Computed values

the elementary step CHCHCHCC* + * → CCHCHCC* + H* on Mo(111) was studied in optB88-vdW//rev-vdW-DF2 (remark: the same calculation in rev-vdW-DF2 missed its lab check), where its activation barrier from the adsorbed reactant equals 0.77 eV.
cleavage of hydrogen from surface-bound CH3NH, with CH3N and H both staying adsorbed, on θ-CuAl2(001) terminated by aluminum was studied in r²SCAN+rVV10//rev-vdW-DF2 (remark: the same calculation in rev-vdW-DF2 missed its lab check), where its activation barrier from the adsorbed reactant equals 1.35 eV.
Within rev-vdW-DF2, transfer of CH3 from adsorbed Al(CH3) to the Al/Sc-terminated Al3Sc(111) surface, leaving Al* (remark: this method missed its lab check; a stray imaginary mode, so a lower structure may lie near) is found to have an activation barrier from the adsorbed reactant of 1.21 eV.
Within optB88-vdW//rev-vdW-DF2, Ta(NH3)I4* → Ta(NH2)(HI)I3* on the N-terminated ε-TaN(10-11) surface (remark: the same calculation in rev-vdW-DF2 missed its lab check; only an estimate, as no saddle converged) is found to have an activation barrier from the adsorbed reactant of 1.97 eV.
the reaction Ru(C2H5)(CO)* → Ru(C2H5)* + CO* on Ru(0001) was studied in rev-vdW-DF2 (remark: this method missed its lab check), where its activation barrier from the adsorbed reactant equals 0.29 eV.
the reaction CO* → C* + O* on Rh(211) was studied in RPBE//rev-vdW-DF2, where its activation barrier from the adsorbed reactant equals 2.07 eV and its energy of the transition state relative to the gas-phase reactant equals 0.31 eV.
Within RPBE//rev-vdW-DF2, CH3N(C)CHC* → CH3NC* + CHC* on Ni(111) is found to have an activation barrier from the adsorbed reactant of 1.30 eV.
the Cl dissociation step SiCl2N(C(CH3)(NCH(CH3)2))(CH(CH3)2)(ad) → SiClN(C(CH3)(NCH(CH3)2))(CH(CH3)2)(ad) + Cl(ad) on the Ni/Si-terminated NiSi(111) slab was studied in rev-vdW-DF2 (remark: this method missed its lab check; the barrier may be too low, as DFT didn't follow the whole path), where its activation barrier from the adsorbed reactant equals 0.34 eV.
cleavage of hydrogen from surface-bound CH3, with CH2 and H both staying adsorbed, on RuAl(100) terminated by aluminum was studied in RPBE//rev-vdW-DF2, where its activation barrier from the adsorbed reactant equals 2.09 eV.
the reaction CH3C(CH2)CH3* → CH3C(CH2)CH2* + H* on Al/Rh-terminated RhAl(110) was studied in r²SCAN+rVV10//rev-vdW-DF2 (remark: the same calculation in rev-vdW-DF2 missed its lab check), where its activation barrier from the adsorbed reactant equals 0.72 eV and its energy of the transition state relative to the gas-phase reactant equals -0.38 eV.
the formation of Al(CH3CH(CH3)O)Cl* and Cl* from Al(CH3CH(CH3)O)Cl2* on the Al3Ti(110) surface terminated by aluminum was studied in RPBE//rev-vdW-DF2, where its activation barrier from the adsorbed reactant equals 0.24 eV and its energy of the transition state relative to the gas-phase reactant equals -1.23 eV.
Within RPBE//rev-vdW-DF2, the reaction OH* → H* + O* on Sc/Si-terminated ScSi(010) (axes c < a < b) (remark: the program warned about an electronic state) is found to have an activation barrier from the adsorbed reactant of 1.29 eV.